Computed values

C14H12N2S4 (space group P21/c) by r²SCAN+rVV10 -> calculated band gap 3.3 eV
La5Ir4Sn10 (space group P4/mbm) by r2SCAN meta-GGA -> formation energy -0.8 eV per atom